Computed values

With PBEsol, we obtain for tetragonal Pd₅Ag₂Te (I4mm) an average DOS within approximately ±0.4 eV of the Fermi level of 0.481 states/eV per atom. With HSE06, we obtain for Zr5Ge3 (Fmmm) an average DOS within approximately ±0.4 eV of the Fermi level of 0.676 states/eV per atom. Calculations on a Mo atom occupying a vanadium lattice site in tetragonal Ta₆VRu (I4/mmm) (substitution level 1/4) with HSE06 yield an average DOS within approximately ±0.4 eV of the Fermi level of 0.710 states/eV per atom. Calculations on a neutral vacancy on the Y sublattice in trigonal Y₃AgAl₃Ge₂ (P31m) (27-site supercell) with HSE06 yield an average DOS within approximately ±0.4 eV of the Fermi level of 0.350 states/eV per atom.